Calculated properties

monoclinic HfO2 (P21/c), Al on Hf's site next to interstitial H, charge -2, C1 symmetry by r²SCAN -> mean separation of the defect's hydrogen atom from 2 neighbouring hafnium atoms 2.083 Å, mean separation of the defect's aluminum atom from 2 neighbouring oxygen atoms 1.885 Å, net spin magnetic moment 0 μB